Formula; Symmetry; System; Method; Computed band gap [eV]
TlSbO3; P-31c; start: r²SCAN; GW (G₀W₀@r2SCAN); 4.17
BaCaZr2O6; Imm2; -; DD-r2SCANH with spin-orbit coupling; 6.20